DFT-HSE06 run on TiTaV2Ge2 (space group P4mm) (remark: doubtful: it includes the strain energy of another functional's geometry) finished: E_f = -0.62 eV/atom
SevenNet-0+D3(BJ) (machine-learned potential) run on WMoP2Br2 (space group P3m1) (remark: doubtful: it relaxed to a cell whose proportions differ from the given one's by over 8%) finished: E_f = -0.48 eV/atom
SevenNet-0 (machine-learned potential) run on Ti2Sn (space group P63/mmc) finished: E_f = -0.39 eV/atom
DFT-PBEsol run on Os8AlGa (space group P4/n), 2 + 2 superlattice finished: E_f = 0.17 eV/atom
r2SCAN+D3(BJ) run on La2AuZnSi2 (space group P-6m2) (remark: doubtful: it includes the strain energy of another functional's geometry) finished: E_f = -0.83 eV/atom
mBEEF run on Ba2Au2GaSn (space group Pmc21), 1 + 1 superlattice (remark: doubtful: it includes the strain energy of another functional's geometry) finished: E_f = -0.75 eV/atom
MS-PBEl run on RbKCu2C4 (space group P-4m2), 1 + 1 superlattice finished: E_f = 0.26 eV/atom
DFT-PBEsol run on Sn4SPoTe2 (space group Fmm2) finished: E_f = -0.26 eV/atom
DFT-PBEsol run on AuAlZn (space group P4/nmm), 1 + 1 superlattice finished: E_f = -0.28 eV/atom
DFT-PBEsol run on SrMgO4 (space group C2) finished: E_f = -1.78 eV/atom
DFT-PBEsol run on HfZrFe7 (space group Cm), 1 + 1 superlattice finished: E_f = -0.20 eV/atom
DFT-PBEsol run on LaAuO3 (space group Ama2) finished: E_f = -2.00 eV/atom
DFT-PBEsol run on PdPtTe2 (space group P-6m2), 2 + 2 superlattice finished: E_f = -0.30 eV/atom
DFT-r2SCAN run on TiRhCu2Ni2 (space group P-4m2), 2 + 2 superlattice finished: E_f = -0.24 eV/atom
MACE-MPA-0 (machine-learned potential) run on CaYSeS (space group P4/mmm), 1 + 1 superlattice finished: E_f = -1.95 eV/atom
DFT-HSE06 run on RhPt2AlGa (space group Cmmm), 1 + 1 superlattice (remark: doubtful: it includes the strain energy of another functional's geometry) finished: E_f = -0.91 eV/atom
r2SCAN-L run on Hf2Al (space group Cmcm) (remark: doubtful: it includes the strain energy of another functional's geometry) finished: E_f = -0.24 eV/atom
OFR2 run on Hf4Co2NiPd (space group Pmm2), 2 + 2 superlattice (remark: doubtful: it includes the strain energy of another functional's geometry) finished: E_f = -0.49 eV/atom
LAK run on L12 Ni3Ge finished: E_f = -0.16 eV/atom [measured: formation enthalpy -117 kJ/mol]
DFT-r2SCAN run on SrPt2SnSi (space group P4/nmm) finished: E_f = -0.93 eV/atom
mBEEF run on TlSnBi (space group P3m1) finished: E_f = 0.10 eV/atom
MS-B86bl run on FrKAgAuTe2 (space group P3m1), 1 + 1 superlattice finished: E_f = -0.67 eV/atom
DFT-PBEsol run on HfPtNi4 (space group F-43m) finished: E_f = -0.55 eV/atom
DFT-PBEsol run on La2FeRuAl6 (space group P4/mmm), 2 + 2 superlattice finished: E_f = -0.45 eV/atom